## amorphous HfO2 with 6.7 OH/nm², reaction [C6H6N]* + HfCp(OMe)3 → OMe* + [C6H6N]Hf(C5H5)(OMe)2 (HfCp(OMe)3 = (cyclopentadienyl)trimethoxohafnium) at a full inhibitor layer of aniline (bound by aniline + OH* → C6H6N* + H2O; 4.2 per nm²), less one molecule per cell,, 1.19 nm² periodic slab model
HSE06-D3(BJ)//r2SCAN+rVV10 results
remark: not checked against measurements; in the adsorbed product the ligand only bridges to the surface; one patch of a glass that a learned potential made
E(adsorbed products) − E(separated reactants): -0.46 eV

## clean TiN(100), reaction [C4H6O2]H* + RuO4 → [C4H6O2]ORuO2(OH)* at a full inhibitor layer of butanoic acid (bound by nPrCOOH → C4H7O2* + ½ H2; 5.6 per nm²), 1.78 nm² periodic slab model
r2SCAN+rVV10 results
remark: not checked against measurements
E(adsorbed products) − E(separated reactants): -1.35 eV

## amorphous SiO2 with 4.1 OH/nm², reaction [C7H5O2]* + HfCl4 → Cl* + [C7H5O2]HfCl3 at a full inhibitor layer of benzoic acid (bound by PhCOOH + OH* → C7H5O2* + H2O; 3.4 per nm²), 1.45 nm² periodic slab model
HSE06-D3(BJ)//r2SCAN+rVV10 results
remark: not checked against measurements; one patch of a glass that a learned potential made; the slab has a lower form
E(adsorbed products) − E(separated reactants): -0.51 eV
ΔE, separated reactants → separated products: 0.37 eV